Calculated properties

Q: What does HSE06 on r2SCAN geometries give for a Ga atom (bonded to 4 O; 3.17 Å from the defect) at interstitial H (charge -1; as a hydroxyl; nearest metals Ga at 2.4 Å, In at 2.5 Å, Zn at 2.6 Å, In at 2.7 Å and Zn at 2.7 Å) in non-crystalline InGaZnO4 formed by cooling at 270 kelvin per picosecond (remark: such values missed their lab check; a learned potential made the glass; it may ionize in a larger cell; metals trap two of the electrons, and in HSE06 such forms are almost never as stable as charge +1; includes a lasting rearrangement of the glass)?
A: The nuclear quadrupole coupling constant C_Q of ⁷¹Ga is 21.6 MHz.

Task: estimate the HSE06 on r2SCAN geometries result for an In atom (bonded to 6 O; 2.78 Å from the defect) at interstitial H (charge -1; as a hydroxyl; nearest metals Zn at 2.4 Å, In at 2.7 Å, In at 2.8 Å, Ga at 2.8 Å and Ga at 3.0 Å) in amorphous oxide with a metal composition of In:Ga:Zn = 1:3:2 (remark: such values missed their lab check, which had only other elements; a learned potential made the glass; it may ionize in a larger cell; metals trap two of the electrons, and in HSE06 such forms are almost never as stable as charge +1).
Answer: C_Q(¹¹⁵In) -141 MHz

Task: estimate the r2SCAN ΔSCF on HSE06 geometries result for the mean line of the regular N atoms inside the amorphous Si3N4 in a stack of Si3N4 layer on the (1-100) surface of GaN (remark: one small model of the interface; includes this model's interface dipole).
Answer: N 1s core-level energy below the GaN valence band maximum, with one-point calibration to experiment 395.44 eV

Q: What does r2SCAN+rVV10//rev-vdW-DF2 give for the surface reaction SiN(C(CH3)(NCH3))(CH3)(ads) → Me-amd(ads) + Si(ads) on Rh(111) (Me-amd: N,N'-dimethylacetamidinate) (remark: the same calculation in rev-vdW-DF2 missed its lab check; the slab's lower magnetic state isn't used)?
A: The activation barrier relative to the adsorbed reactant is 0.43 eV.

Q: What does r2SCAN with HSE06 band edges give for La incorporated on the Li sublattice (LaLi) in ferroelectric NbLiO3 (space group R3c) (growth conditions chosen to minimise the dopant's formation energy, chemical potentials of -4.72 eV (La) and -1.75 eV (Li) referenced to the elements) (remark: not checked against measurements)?
A: The charge-state +3 formation energy (EF at the VB maximum) is -6.78 eV, the charge-state +2 formation energy (EF at the VB maximum) is -6.05 eV and the defect formation energy E^f for a mid-gap Fermi level is -1.02 eV.

Task: estimate the B2GP-PLYP-D3(BJ)//ωB97X-D3(BJ) result for the gas-phase dissociative electron attachment e⁻ + CoF2(OH) → CoF(OH) + F⁻ (remark: not checked against measurements; an electronic state is unsure).
Answer: minimum energy thermochemically required for the reaction at 0 K -0.36 eV

Q: What does rev-vdW-DF2 give for O2 adsorbed on Ru(0001) precovered with 2.9 tmm per nm² (1.02 nm² cell, tmm: trimethylenemethane) (remark: an adsorbed state may be short-lived)?
A: The sum of net atomic Bader charges over the adsorbate is -0.99 e, the work function change upon adsorption, ΔΦ is 0.33 eV and the highest harmonic wavenumber of the adsorbate is 638 1/cm.

Q: What does r2SCAN give for RhNbP (space group Pnma) (r2SCAN cell and atomic positions, with c > a > b)?
A: The ballistic-limit conductance per cross-sectional area, current crossing the (111) plane is 0.481 ×10¹⁵ S/m².

Q: What does rev-vdW-DF2 give for the sublimation Ga2(NiPr2)2H4(s) → Ga2(NiPr2)2H4(g) (molecular crystal, space group C2/c, 2 formula units per primitive cell, hypothetical packing copied from the Al analogue) (remark: this method missed its lab check on differences between like compounds; this functional's sublimation energies depend on the pseudopotentials)?
A: The static-lattice sublimation energy is 117.7 kJ mol⁻¹, the enthalpy change on sublimation at 298 K is 114.5 kJ mol⁻¹, the negative of the intermolecular lattice energy is 118.8 kJ mol⁻¹ and the energy change upon gas-phase geometry optimization of a molecule extracted from the crystal is -1.1 kJ mol⁻¹.

Task: estimate the ωB97M-V/SMD//B3LYP-D4 result for the aqueous cleavage of the Sn-O bond of Sn(OH)3-OSn(OH)2CH3 (a cluster model of a tin-oxo resist) by F⁻ (extra explicit waters: 3, etchant: 1 M, path: new group binds to the metal first) (remark: this method missed its lab check; the metal has fewer neighbors than in many solids, so may react far more easily than its film; the metal may hold too few waters; ωB97M-V's barriers on metals are below measured ones; forms with a further bridge, which can be much lower, were left out).
Answer: Gibbs free energy of activation ΔG‡ at 25 °C for the greatest climb from the reactants or any previously reached minimum 50.5 kJ mol⁻¹ and log10 of the per-bond transition state theory rate in s⁻¹ at 25 °C in 1 M etchant 3.9

Task: estimate the optB88-vdW//rev-vdW-DF2 result for the reaction TaI* + H* → Ta* + HI* on Al-terminated Al3Ta(110) (remark: the same calculation in rev-vdW-DF2 missed its lab check; a lower minimum lies just before the saddle).
Answer: ETS − EIS, with the reactants adsorbed separately as the initial state 2.11 eV

Q: What does ωB97X-D3(BJ) give for Cl + Ga(CH3)3 → HCl + Ga(CH2)(CH3)2 (abstraction, gas phase)?
A: The Hirshfeld charge q(Ga) in the first product is 0.49 e, the Cl-H bond length in the second product (bond formed by the reaction) is 1.28 Å, the BO_Mayer(Cl–H) of the new bond in product 2 is 0.99 and the Cl Hirshfeld charge (product 2) is -0.13 e.

Task: estimate the ωB97M-V//ωB97X-D3(BJ) result for gas-phase negative ion formation via e⁻ + AsF5 → AsF4⁻ + F (remark: not checked against measurements; unsure, as CCSD(T) disagrees).
Answer: minimum energy thermochemically required for the reaction at 0 K -0.24 eV

Task: estimate the r2SCAN result for a Ga atom (bonded to 4 O; 3.77 Å from the defect) at an O vacancy (charge 0; the missing O was bonded to 3 Ga; nearest metals Ga at 1.5 Å, Ga at 1.6 Å, Ga at 2.2 Å, Ga at 3.4 Å and Ga at 3.5 Å) in amorphous Ga2O3 (remark: such values missed their lab check; a learned potential made the glass).
Answer: nuclear quadrupole coupling constant C_Q of ⁷¹Ga 15.7 MHz and electric field gradient asymmetry parameter 0.26

Task: estimate the r2SCAN+rVV10 result for the reaction Si-H* + BuSH → Si-SBu* + H2 (BuSH = butanethiol) on (0001)-oriented 4H-SiC whose topmost Si atoms each carry one chemisorbed H (simulation cell cross-section 0.98 nm²) (remark: not checked against measurements; on the hexagonally stacked one of this polytype's two terraces).
Answer: reaction energy to the adsorbed products, relative to the separated reactants -0.52 eV, overall reaction energy, separated reactants to separated products -0.49 eV and desorption energy E_des of the gas-phase product 0.04 eV

Task: estimate the rev-vdW-DF2//r2SCAN+rVV10 result for the reaction [C4H9O3P]H* + RuCp2 → [C4H9O3P]Ru(C5H5)* + CpH (RuCp2 = bis(cyclopentadienyl)ruthenium) at a full inhibitor layer of butylphosphonic acid (bound by BuPO3H2 → PC4H10O3* + ½ H2; 5.4 per nm²), less one molecule per cell, on clean Cu(111) (simulation cell cross-section 1.48 nm²) (remark: not checked against measurements; the reference layer relaxed to a lower form).
Answer: reaction energy to the adsorbed products, relative to the separated reactants 2.17 eV and overall reaction energy, separated reactants to separated products 3.53 eV